| formula | system | theory | remark | E_bind to an adjacent Zr vacancy (> 0 for attraction) [eV] |
|---|---|---|---|---|
| Zn on Zr's site in amorphous ZrB2 | mean over sites | RPBE on r2SCAN geometries | not checked against measurements; a learned potential made the glass; some hops differ from the host atom's; sites were chosen for an easy hop of the host's atom | 0.30 |